Within r2SCAN+U+rVV10, Ag₃CuCl₈ (C2/m, no. 12) is found to have a mean Bader basin volume (Ag) of 17.0 Å³, a mean Bader basin volume (Cu) of 11.3 Å³ and a mean Bader basin volume (Cl) of 27.1 Å³.
Within r2SCAN meta-GGA, Y4Pd3Au (Pmm2) is found to have a resistivity times mean free path along worst axis of 29.2 ×10⁻¹⁶ Ω m².
Within r2SCAN shifted to the HSE06 gap, NaYCdF₆ (P3, no. 143) is found to have a refractive index at 589 nm (across c) of 1.54 and a refractive index at 589 nm (along c) of 1.56.
Lu2CuGe4O12 (P-1) was studied in r2SCAN+U, where its volume equals 12.9 Å³/atom.